Simulation summary

We ran PET-OMat-S (machine-learned potential) on Ag3TeS3 (space group P2_1/m, no. 11) and found that its ΔEf is 0.0 eV/atom.

When Pt substituting for Mn (5-fold site) in η-Mn3N2 (space group I4/mmm) (1 in 24) is calculated with HSE03, the M_tot per cell is 5.078 μB and the largest atomic spin magnetic moment is 4.082 μB.

We ran PBEsol on the Pb_Mo defect (site 2 of 2) in molybdenum mononitride (MoN) (space group P6_3/mmc, no. 194) (1 in 16) and found that its density of electronic states g(E) within roughly 0.4 eV on either side of the Fermi level is 0.458 states/eV per atom.

We ran SCAN on Zn3PbS4 (space group Pm-3m, no. 221) (remark: doubtful: it includes the strain energy of another functional's geometry) and found that its ΔE_mix vs. Fm-3m PbS and Fm-3m ZnS is 190.6 meV per atom.

When the Cl_O defect (site 2 of 2) in sodium ferrite (NaFeO2) (space group Pc, no. 7) (1 in 16) is calculated with PBEsol (remark: doubtful), the calculated widest DOS gap near the Fermi level EF is 1.236 eV.

When the W_Sc defect in Heusler ScCu2Al (1 in 8) is calculated with MACE-MPA-0 (machine-learned potential), the energy of substitution is 2.4 eV.

When Cu4Zn2Sn2SeS7 (space group Cc, no. 9) (far pair) is calculated with HSE06, the calculated widest DOS gap near the Fermi level EF is 1.237 eV, the calculated energy separation between the highest filled and lowest empty states is 1.237 eV and the pair binding energy (negative = bound) is -0.016 eV.

When the Cr_Pt defect in Sr3CuPtO6 (space group C2/c, no. 15) (1 in 4) is calculated with r2SCAN (remark: not the ground state), the unit cell dimension a is 9.274 Å, the b-axis lattice constant is 9.716 Å, the lattice parameter c is 6.692 Å, the ⟨d⟩ from the doped site to its 6 NNs is 1.942 Å and the relative change in volume per atom is -0.996 %.

When AgAu2Sn (space group Cmc2_1, no. 36) is calculated with HSE12s (remark: doubtful: it relaxed to a cell whose proportions differ from the given one's by over 8%), the volume per atom is 20 A^3/atom.

When the Cu_Mg defect in double perovskite MgLa2GeO6 (1 in 4) is calculated with r2SCAN (remark: doubtful: the run may have ended in a false, metastable or unconverged electronic or spin state), the energy of substitution is 5.4 eV.

We ran HSE12s on the Nb_Zr× defect in a sheet of HfZrNbS6 (36-atom cell) and found that its WF is 5.6 eV.

When a 2D slab of HfSn3S5Se3 (space group Pm, no. 6) (1 layer) is calculated with HISS, the VBM depth below vacuum is 6.9 eV.